{"formula": "bare, unpassivated (100) TiN", "case": "Br atom (bonded to Ti of the surface) of reacted SiBr4 (split into Br3Si (on Ti) and Br (on Ti)), at a coverage of 0.86/nm²", "xc": "PBEsol ΔSCF on r²SCAN+rVV10 geometries", "remark": "not checked against measurements; other products may be lower", "core-level Br 3d5/2 binding-energy shift (relative to Br bonded to Si in gaseous SiBr4, after adding the adsorbate-free surface's work function) [eV]": -5.31}
{"formula": "sapphire (Al2O3)", "case": "substitutional Pt on the Al site, net magnetization 1 μB (q = 0), 2 μB (q = -1)", "xc": "HSE06", "remark": "such values missed their lab check", "emission width at 0 K (electron capture at charge 0) [eV]": 0.78, "emission width at 0 K (hole capture at charge -1) [eV]": 0.71}